First-principles data

LDA run on mercuric fluoride (HgF2) in Pnma, #62 (remark: doubtful) finished: hole mass (harmonic mean over directions) = 4.410 m_e
GGA-PBEsol run on BaMn2F6 in P-31m, #162, 120° spin-spiral state finished: calculated band gap = 2.13 eV
HSE run on MgGeZn4O6 in P3, #143 finished: calculated band gap = 2.75 eV
HSE run on Ti3MoSi4 in Pmmm, #47, (001)-plane biaxial strain: +3%, cell clamped out of plane finished: density of states within about 0.2 eV of the Fermi level = 0.314 states/eV per atom